Calculated properties

formula & system & functional & remark & net number of Rh atoms deposited per unit area per cycle at 300 °C [atoms/nm²] \\
\hline
thermal atomic layer deposition of Rh on Rh(111) using RhH(PF3)4 and 1,3-cyclohexadiene & doses: 10 Pa for 2 s then 100 Pa for 10 s, with 5 s purges, chd: 1,3-cyclohexadiene & a mean-field microkinetic model on r2SCAN+rVV10//rev-vdW-DF2 (worse than guessing on published processes) & this model missed its lab check; the slab's lower magnetic state isn't used; no growth of Rh, with solid Rh2P favoured; that may be false, as this functional puts deposition too far uphill; the precursor alone deposits more if its residues can form a compound; not yet steady & 0.010 \\